GeSi2N4 (space group #9), -0.8% axial strain in the [100] direction by GFN1-xTB (tight binding) -> computed band gap 3.55 eV
ordered HgS0.5Se0.5 (space group #156), +1% axial strain in the [0001] direction by rev-vdW-DF2 -> computed band gap 0.00 eV
MoRuSe2Te2 (space group #10), at a pressure of 2 GPa by LDA -> computed band gap 0.00 eV
SC16 copper(I) bromide by HSE06 -> computed band gap 1.77 eV [expt.: CuBr (F-43m): band gap = 3.08 eV]
low quartz (silica) by r2SCAN+D4 -> computed band gap 6.66 eV [expt.: band gap = 9.0 eV (quartz, approximate)]
YSeH (space group #187), uniaxial strain ∥ [11-20]: +2.4%, transverse dimensions constant by HSE06@PBE -> computed band gap 2.18 eV
GeSi3C3Sn (space group #8), uniaxial strain ∥ [100]: +3%, transverse dimensions constant by B3LYP -> computed band gap 1.34 eV
Mg3CdZn2O6 (space group #8), +2.4% (001) biaxial strain by HSE06@PBE -> computed band gap 3.16 eV
Ba3ZrTi2O9 (space group Pmm2), -2% uniaxial strain along [001] by r2SCAN -> computed band gap 2.57 eV
cubic perovskite lead titanate by GW (G₀W₀@LDA) -> computed band gap 2.80 eV
ordered Fe2Sb0.5As0.5 (space group #99), -2.4% (110) biaxial strain by PBEsol -> computed band gap 0.00 eV
MnSi2O5 (space group C2/c), no spin by PBEsol -> computed band gap 0.00 eV